According to PBEsol, a neutral Cr-on-Nb antisite in Nb2Cr3Si [R-3m] (24-atom cell) has a density of states N(E) averaged over approximately E_F ± 0.4 eV of 0.744 states/eV per atom, a net spin magnetic moment per cell of 0.097 μ_B, a largest single-site spin moment (m_max) of 0.166 μ_B and a spin polarization near the Fermi level of 6.15 %.
At the LDA level, Al substituting for Si (6-fold site) in Ni3Si4 [R-3m] (1 in 16) (remark: doubtful: it includes the strain energy of another functional's geometry) shows a substitutional energy of -0.20 eV.
At the r²SCAN level, the (010) surface of AuAg3 [C2/m, No. 12] (8.6 Å film) shows a calculated E_gap of 0.00 eV.
At the MACE-MPA-0 (machine-learned potential) level, BaSrCa2Sb2O [I4mm] shows a Hill shear modulus of 27.60 GPa, an aggregate Young's modulus Y (VRH) of 68.17 GPa, a C11 of 78.08 GPa, a C12 of 31.43 GPa, a C13 of 22.44 GPa and a C33 of 77.82 GPa.
According to MACE-MPA-0 (machine-learned potential), Co3Cu2 [R-3m, No. 166] has a Hill shear modulus of 83.84 GPa, an aggregate Young's modulus Y (VRH) of 217.2 GPa, a C11 of 328.7 GPa, a C12 of 138.7 GPa, a C13 of 86.38 GPa and a C33 of 315.8 GPa.
According to r²SCAN+D3(BJ)-ATM+SOC, the (11-20) surface of Ti4GaAlN2 [P-6m2] (7.4 Å film) has a density of states N(E) averaged over approximately E_F ± 0.2 eV of 0.574 states/eV per atom.
According to r²SCAN, the (010) surface of V2Ti2O7 [C2/m, No. 12] (4.3 Å film) has a calculated E_gap of 0.59 eV.
According to r²SCAN+rVV10, a freestanding sheet of ZrSn2PtSe8 [C2, No. 5] (2 layers) has a CBM depth below vacuum of 5.07 eV.
At the PBEsol level, a Ba_Sr center (8-fold site) in Sr2B2S5 [P1, No. 1] (1 in 8) shows a substitutional energy of -0.02 eV.
According to rev-vdW-DF2, a Sr_Ba center in Ba2Mg6In [C2/m, No. 12] (1 in 8) (remark: doubtful: it includes the strain energy of another functional's geometry) has a substitutional energy of 0.04 eV.
According to r²SCAN, a V_Zn^{×} center (site 1 of 2) in MgZn6O7 [R3, No. 146] (28-atom cell) has an average nearest-neighbor outward relaxation at the defect site of 0.202 Å and a maximum displacement of a host atom from its unrelaxed position of 0.207 Å.
According to HISS, YScZnIn [P42/mmc, No. 131] has a C33 of 89.87 GPa, a C44 of 68.38 GPa, a Poisson's ratio (Voigt–Reuss–Hill average) of 0.257, a polycrystalline P-wave velocity of 4.647 km/s, a polycrystalline shear wave velocity of 2.656 km/s and a θ_D^el of 310.0 K.
At the r²SCAN+rVV10 level, MgVO3 [Cmcm, No. 63] shows a largest single-site spin moment (m_max) of 0.778 μ_B.
At the vdW-DF2 level, Ca2Ru2O7 [I41/amd, No. 141] shows a density of states N(E) averaged over approximately E_F ± 0.4 eV of 0.713 states/eV per atom.
At the HSE06 level, a Se_i^{×} center in ScZrPSe [R3m, No. 160] (52-atom cell, from the pure elements) (remark: doubtful: it includes the strain energy of another functional's geometry) shows an E_form of 2.71 eV.
According to LDA, the (11-20) surface of SrNiH6 [R-3m, No. 166] (11.6 Å film) has a CBM depth below vacuum of 3.94 eV.